DFT results

Q: What does r2SCAN give for a dilute Rh solute in C54 TiSi2 (space group Fddd)?
A: The enthalpy of dissolution per Rh atom is -1.01 eV, the solution energy of Rh referenced to its chemical potential at saturation is 0.71 eV, the relaxation volume of the Rh solute is -4.0 Å^3 and the binding energy of the rhodium–vacancy complex is 0.66 eV.